| Crystal | Theory | Remark | Result |
|---|---|---|---|
| MgSe/Cd0.625Mg0.375S on InP(001) | HSE06 with spin–orbit coupling | - | conduction band lineup (Cd0.625Mg0.375S measured from MgSe) -0.781 eV; valence band lineup (MgSe measured from Cd0.625Mg0.375S) 0.017 eV; computed E_g(MgSe) 3.524 eV; computed E_g(Cd0.625Mg0.375S) 2.760 eV |
| GaAs0.375P0.625/In0.125Al0.875As0.875P0.125 on GaAs0.75P0.25(001) | HSE06 with spin–orbit coupling | - | conduction band lineup (In0.125Al0.875As0.875P0.125 measured from GaAs0.375P0.625) -0.257 eV; valence band lineup (GaAs0.375P0.625 measured from In0.125Al0.875As0.875P0.125) 0.232 eV; computed E_g(GaAs0.375P0.625) 1.836 eV; computed E_g(In0.125Al0.875As0.875P0.125) 1.811 eV |
| PbSn0.25Ti0.75O3/KTaO3 on GdScO3(001) | a dielectric-dependent hybrid with spin–orbit coupling | this method failed a lab check: barrier for electrons | conduction band lineup (KTaO3 measured from PbSn0.25Ti0.75O3) 0.180 eV |
| SrTiO3/PbSnO3 heterostructure grown on KTaO3(001) | a dielectric-dependent hybrid with spin–orbit coupling | this method failed a lab check: barrier for electrons | conduction band lineup (PbSnO3 measured from SrTiO3) 0.027 eV |
| Ge/AlP0.5625Sb0.4375 heterostructure grown on Ge(110) | HSE06 with spin–orbit coupling | this method failed a lab check: barrier for electrons | conduction band lineup (AlP0.5625Sb0.4375 measured from Ge) -0.298 eV |
| Hg0.625Cd0.375Te/Hg0.3125Mg0.6875Te heterostructure grown on Hg0.25Cd0.75Te(001) | HSE06 with spin–orbit coupling | - | conduction band lineup (Hg0.3125Mg0.6875Te measured from Hg0.625Cd0.375Te) 0.838 eV; valence band lineup (Hg0.625Cd0.375Te measured from Hg0.3125Mg0.6875Te) 0.519 eV; computed E_g(Hg0.625Cd0.375Te) 0.210 eV; computed E_g(Hg0.3125Mg0.6875Te) 1.566 eV |
| Al0.9375Ga0.0625As/GaAs on GaAs(001) | HSE06 with spin–orbit coupling | - | conduction band lineup (GaAs measured from Al0.9375Ga0.0625As) -0.117 eV; valence band lineup (Al0.9375Ga0.0625As measured from GaAs) -0.547 eV; computed E_g(Al0.9375Ga0.0625As) 1.968 eV; computed E_g(GaAs) 1.304 eV |
| KTaO3/BiAlO3 on Ba0.5Pb0.5GeO3(001) | a dielectric-dependent hybrid with spin–orbit coupling | this method failed a lab check: barrier for electrons | conduction band lineup (BiAlO3 measured from KTaO3) -0.484 eV |